First-principles data

- AlN(0001), with three F for every four top Al atoms, surface F atom (bonded to H and Al; donating an H bond to Cl; level with the adsorbate-free surface's top heavy atom) beside reacted HCl (split into Cl (on Al) and H (on F)), coverage 1.00 per nm²: r2SCAN+rVV10 (remark: the slab has an unscreened polarization field; other products may be lower) bonded F–H distance 1.08 Å, bonded F–Al distance 1.80 Å, H···A contact length of the donated hydrogen bond (A = Cl) 1.67 Å
- clean a-InGaZnO4 slab, F atom (in a molecule with no bond to the surface; bonded to H; donating an H bond to O) of intact adsorbed HF, coverage 0.86 per nm²: r2SCAN+rVV10 (remark: one small patch, and a learned potential made the glass; at best metastable, as a reacted form is lower) bonded F–H distance 1.07 Å, H···A contact length of the donated hydrogen bond (A = O) 1.31 Å, height h above the top non-H atom of the adsorbate-free slab -1.8 Å
- (0001)-oriented α-Al2O3 with its surface hydroxylated to 15.3 bridging OH per nm², F atom (in HF, which has no bond to the surface; bonded to H; accepting 2 H bonds from O, donating an H bond to O) of reacted F2 (split into F (on O) and HF (with H from the slab, with no bond to the surface)), coverage 0.73 per nm²: r2SCAN+rVV10 (remark: other products may be lower) bonded F–H distance 1.01 Å, min. accepted H-bond length (H···A, donor O) 1.95 Å, H···A contact length of the donated hydrogen bond (A = O) 1.40 Å, height h above the top non-H atom of the adsorbate-free slab 2.1 Å
- 4H-SiC(0001) surface with each topmost Si atom capped by one H atom, F atom (in HF, which has no bond to the surface; bonded to H; donating an H bond to F) of reacted XeF2 (split into Xe (with no bond to the surface), HF (with H from the slab, with no bond to the surface) and F (on Si)), coverage 1.02 per nm²: r2SCAN+rVV10 (remark: other products may be lower) bonded F–H distance 0.93 Å, H···A contact length of the donated hydrogen bond (A = F) 1.79 Å, height h above the top non-H atom of the adsorbate-free slab 3.6 Å
- Ru(0001) with 1 ML of H in fcc sites, F atom (in HF, which has no bond to the surface; bonded to H; donating an H bond to F) of reacted F2 (split into HF (with H from the slab, with no bond to the surface) and F (on Ru)), coverage 0.99 per nm²: r2SCAN+rVV10 (remark: other products may be lower) bonded F–H distance 0.94 Å, H···A contact length of the donated hydrogen bond (A = F) 1.66 Å, height h above the top non-H atom of the adsorbate-free slab 3.3 Å